| compound | symmetry | case | functional | remark | volume [Å3/atom] |
|---|---|---|---|---|---|
| HfTa3SiC2 | Cmcm | - | MACE-MPA-0 (machine-learned potential) | - | 13.9 |
| Ir2O12Sb5 | C2/m, #12 | - | SevenNet-0 (machine-learned potential) | - | 13.8 |
| KRbTeZn | F-43m, #216 | - | PET-MAD-S 1.6 (machine-learned potential) | - | 37.5 |
| Nb2Si2V | P4/mbm, #127 | - | SCAN | - | 15.0 |
| InPbSb | P63mc, #186 | under biaxial strain of +3% in the (0001) plane | PET-OMAD-S (machine-learned potential) | - | 31.2 |
| Mg2AgAlS4 | I-4 | - | PBEsol | - | 21.6 |
| Cs2F5Mn | P4/mmm, #123 | - | PET-OMat-S (machine-learned potential) | not the ground state | 22.9 |
| GeMn8 | I4/mmm, #139 | - | r2SCAN+rVV10 | - | 10.7 |